HSEsol gives a neutral Cu$_{\mathrm{i}}$ center in PtPdF$_{5}$ [C2/c] (periodic cell with 28 atoms) a total spin magnetic moment of the cell of 1 μB and a max. atomic spin moment m$_{s}$ of 1.522 μB.

DFT (r2SCAN) predicts that a (010)-oriented CoPt$_{3}$Ni$_{2}$ surface [Cmmm] (11.4 Å thick film) has an average DOS within approximately ±0.2 eV of the Fermi level of 0.975 states/eV per atom, a spin polarisation in the vicinity of the Fermi level of -66.13 % and a max. atomic spin moment m$_{s}$ of 2.253 μB.

HSEsol gives a (001)-oriented CaCoF$_{4}$ surface [I4$_{1}$/a] (10.9 Å thick film) a computed energy band gap of 5.1 eV.

hybrid DFT (HSE06) predicts that Sc$_{4}$Ru$_{2}$ZnGa [R-3m] has a computed energy band gap of 0.0 eV.

PBEsol+SOC gives a neutral V$_{\mathrm{Th}}$ center in ThCoSb [F-43m] (periodic cell with 48 atoms) (remark: doubtful: the moment doesn't fit the electron count, so bands are partly filled on this k-mesh) a total spin magnetic moment of the cell of 3.787 μB, a max. atomic spin moment m$_{s}$ of 0.939 μB and a maximum absolute local orbital moment of 0.091 μB.

hybrid DFT (HSE06) gives SnGe$_{2}$SiSeS$_{7}$ [P1] an atomic volume of 26 A^3/atom.

DFT-PBEsol predicts that a (101)-oriented Hf$_{5}$Fe$_{4}$Al surface [P4/mmm] (12.2 Å thick film) has an average DOS within approximately ±0.2 eV of the Fermi level of 0.810 states/eV per atom and a max. atomic spin moment m$_{s}$ of 2.082 μB.

r2SCAN-L gives a neutral V$_{\mathrm{Ti}}$ center in Ti$_{6}$PdSn [Pm-3] (32-atom cell, chemical potentials of the pure elements) (remark: doubtful: it includes the strain energy of another functional's geometry) a defect formation enthalpy ΔH$_{f}$ of 2.1 eV.

hybrid DFT (HSE06) predicts that Mg2RhSi [P63/mmc] has a computed energy band gap of 0.0 eV.

HLE16 predicts that TlNbOF$_{4}$ [C2] has a computed energy band gap of 3.4 eV.

DFT (LDA) gives Ag2CuAl2 [R-3m] an average DOS within approximately ±0.2 eV of the Fermi level of 0.304 states/eV per atom.

BLYP predicts that a neutral V$_{\mathrm{Ag}}$ center (site 2 of 4) in Ag$_{6}$InSb [Pmm2] (periodic cell with 32 atoms) has an average DOS within approximately ±0.4 eV of the Fermi level of 0.291 states/eV per atom.

hybrid DFT (HSE06) gives Rb$_{2}$Co$_{2}$NiS$_{4}$ [Fmmm] a computed energy band gap of 2.0 eV.

hybrid DFT (HSE06) predicts that a film with its surfaces parallel to the (010) planes of Zr$_{2}$O (around 8 Å in thickness) has an average DOS within approximately ±0.2 eV of the Fermi level of 0.845 states/eV per atom.

DFT-PBEsol predicts that the (001) surface of PtBiS [P213] (6.3 Å film) has an E$_{vac}$ − E$_{VBM}$ of 4.6 eV.

DFT (LDA) predicts that a neutral V$_{\mathrm{S}}$ center (next to 2 Cd and 4 Mg) in Mg$_{2}$Cd$_{2}$S$_{3}$Se [Cmmm] (periodic cell with 32 atoms) has a computed largest spacing between adjacent energy levels near the Fermi level of 0.445 eV and a computed ε(lowest unoccupied) − ε(highest occupied) of 0.445 eV.